Task: estimate the r2SCAN result for TaNa<sub>3</sub>Se<sub>4</sub> (I-43m).
Answer: theoretical energy band gap 1.97 eV

Task: estimate the r2SCAN result for NiSi<sub>3</sub>P<sub>4</sub> (P-43m) (temperature: 300).
Answer: four-phonon contribution to the total scattering rate of heat-carrying phonons at 300 K (BTE, r2SCAN) 5 % and mean free path above which phonons carry half of the heat at 300 K (Boltzmann transport, r²SCAN) 168.0 nm

Q: What does optB86b-vdW give for CaSb<sub>3</sub>O<sub>4</sub>I<sub>3</sub> (Cm)?
A: The V/N is 21.9 Å3/atom.

Measurements on TeO2 (amorphous) find an optical gap of 3.44 eV.
Q: What does HSE06 give for TeO<sub>2</sub> (P2<sub>1</sub>/c)?
A: The theoretical energy band gap is 3.27 eV.

Task: estimate the PBEsol result for PdZr<sub>4</sub>P (P4/mcc).
Answer: Allen–Dynes logarithmic average frequency 14.5 meV, defect-free London length λ<sub>L</sub> 85 nm, clean-limit coherence length 174 nm, superconducting gap anisotropy on the Fermi surface 34 % and product λ⟨ω²⟩ of EPC constant and mean square phonon frequency 154 meV²

Q: What does PBEsol, at 300 K with vibrations give for MgPd<sub>6</sub>BBi (F-43m)?
A: The PBEsol volume at 300 K including vibrational effects is 15.35 Å3/atom.

Task: estimate the r2SCAN result for CaNaIBr<sub>2</sub> (P-1).
Answer: r2SCAN electronic dielectric constant 3.05

Q: What does r2SCAN, of the electrons alone, at long wavelengths give for VBe<sub>2</sub>O<sub>3</sub>F<sub>3</sub> (C2)?
A: The refractive index is 1.548 and the double refraction is 0.113.

Q: What does r2SCAN+rVV10 give for Bi3SICl2 (C2/m)?
A: The theoretical energy band gap is 0.70 eV.

Task: estimate the r2SCAN result for SnHg<sub>2</sub>S<sub>4</sub> (I-4).
Answer: V/N 25.8 Å3/atom

Task: estimate the r2SCAN, for the best-conducting or the mean polarisation result for Ti<sub>3</sub>SiC<sub>2</sub> MAX phase (remark: above a zero of ε1 at 0.80 eV that is too damped to count).
Answer: lowest plasmon energy (best-conducting or mean polarization) 18.20 eV

Task: estimate the r2SCAN+rVV10 result for Zn<sub>3</sub>Au<sub>3</sub>Cs<sub>2</sub> (P3m1).
Answer: total magnetic moment per atom 0.00 μ_B/atom

Task: estimate the r2SCAN+rVV10 result for SiNI (Pca2<sub>1</sub>).
Answer: V/N 21.1 Å3/atom

Q: What does r2SCAN, averaged at 300 K give for V<sub>2</sub>Tl<sub>4</sub>O<sub>7</sub> (P-3m1)?
A: The average effective mass of holes is 0.70 m_e.

Task: estimate the r2SCAN with spin-orbit coupling result for GeSb<sub>2</sub>Se<sub>4</sub> (R-3m).
Answer: signed inversion gap at the r2SCAN level (positive if normal, negative if inverted) 0.29 eV

Experiment gives ScYO3 (Pnma) a density of 4.931 g/cm³ (perovskite, from unit-cell volume).
Task: estimate the r2SCAN result for ScYO<sub>3</sub> (Pnma).
Answer: mass density 4.93 g/cc, energy above the convex hull of competing phases 15 meV/atom and cohesive energy E<sub>c</sub> 7.19 eV/atom